| Formula | System | Functional | Remark | Result |
|---|---|---|---|---|
| wurtzite Al0.67Sc0.33N with Be on 6.25% of the cation sites and compensating vacancies on 2.08% of the N sites | stress-free, one quasi-random Al29Sc16Be3N47 cell | DFT-HSE06 | this method missed its lab check | calculated energy gap (counting any defect levels) 3.35 eV |
| yttrium and niobium co-doped tetragonal-phase ZrO2 (P42/nmc), at 6.25% and 6.25% of cation sites, respectively | lattice-matched to the polar phase's (001) plane under -2% biaxial strain, own minimum-energy orientation, cation disorder from a single Zr28Y2Nb2O64 SQS | r²SCAN+rVV10 | not checked against measurements | calculated energy gap (counting any defect levels) 3.71 eV |
| tetragonal (P42/nmc) Hf0.5Zr0.5O2 with Gd on 6.25% of the cation sites and compensating vacancies on 1.56% of the O sites | clamped to the polar phase's (001) plane at 0% biaxial strain, in its own lowest orientation, one quasi-random Hf15Zr15Gd2O63 cell | DFT (LDA) | not checked against measurements; 4f levels left out | calculated energy gap (counting any defect levels) 4.11 eV |
| rutile TiO2 with 6 Hf for Ti in 8 formula units | one quasi-random cell, stress-free, space group Cm | HSE06 on r²SCAN+rVV10 geometries | not checked against measurements | calculated energy gap 4.33 eV |
| rutile TiO2 codoped with 1 B_Ti and 1 Ta_Ti per 8 f.u. | relaxed to zero stress, lowest-energy configuration sampled, SG P1 | DD-PBE0 on r²SCAN+rVV10 geometries | not checked against measurements | calculated energy gap 3.59 eV |
| polar Pca2₁ Hf0.5Zr0.5O2 containing Ca on 6.25% of cation sites together with compensating O-site vacancies on 3.12% of O sites | no applied stress, one SQS realization with cell contents Hf15Zr15Ca2O62 | DFT-PBEsol | not checked against measurements | calculated energy gap (counting any defect levels) 3.55 eV |
| defect pyrochlore KTaO3 | stress-free, space group Fd-3m | HSE06 on r²SCAN+rVV10 geometries | not checked against measurements; the defect-pyrochlore cell's phonons weren't tested | calculated energy gap 4.90 eV |
| anatase-type TiO2 with Si occupying 1 of the Ti sites in 8 formula units | SG P-42m, σij = 0 | DD-PBE0 on r²SCAN+rVV10 geometries | not checked against measurements | calculated energy gap 3.23 eV |
| TiO2 (brookite, 5 Ge in place of Ti per 8 f.u. cell) | P1, one SQS, σij = 0 | HSE06 on r²SCAN+rVV10 geometries | not checked against measurements; the brookite cell's phonons weren't tested | calculated energy gap 4.33 eV |
| polar o-Hf0.5Zr0.5O2 with 6.25% of the cations replaced by Ge | (111) film, +1% biaxial strain, one Hf15Zr15Ge2O64 SQS, lowest-barrier unconstrained switching path found, 32 f.u. | HSE06 on r²SCAN+rVV10 geometries | the saddle is unconfirmed | calculated energy gap (at the transition state) 5.84 eV |
| tetragonal P42/nmc HfO2 with Y substituting 3.12% of the cation sites and F substituting 1.56% of the anion sites | no applied stress, one SQS realization with cell contents Hf31YO63F | r²SCAN+rVV10 | not checked against measurements | calculated energy gap (counting any defect levels) 5.17 eV |
| Ce-doped tetragonal Hf0.5Zr0.5O2 (P42/nmc) with 6.25% of the cation sites substituted | lattice-matched to the polar phase's (001) plane under 0% biaxial strain, own minimum-energy orientation, cation disorder from a single Hf15Zr15Ce2O64 SQS | DFT (LDA) | not checked against measurements | calculated energy gap (counting any defect levels) 2.49 eV |
| wurtzite GaN co-doped with Mg (16.7% of cation sites) and Nb (8.33% of cation sites) | no applied stress, one SQS realization with cell contents Ga36Mg8Nb4N48 | DFT-PBEsol | the same calculation in HSE06 missed its lab check | calculated energy gap (counting any defect levels) 1.58 eV |
| superlattice built from repeated rutile TiO2/SiO2 (110) bilayers | 1 and 3 cation planes in turn, stress-free, space group Pmm2 | DD-PBE0 on r²SCAN+rVV10 geometries | not checked against measurements | calculated energy gap 3.35 eV |
| layered hexagonal (held flat) AlN with O on 6.25% of the anion sites and compensating vacancies on 2.08% of the cation sites | stress-free, Al47N45O3 cell | HSE06 on r²SCAN+rVV10 geometries | this method missed its lab check | calculated energy gap (counting any defect levels) 4.77 eV |
| Al0.67Sc0.33N in the NaCl (B1) structure containing 8.33% gallium on the metal sites | no applied stress, one SQS realization with cell contents Al28Sc16Ga4N48 | HSE06 on r²SCAN+rVV10 geometries | this method missed its lab check | calculated energy gap (counting any defect levels) 2.62 eV |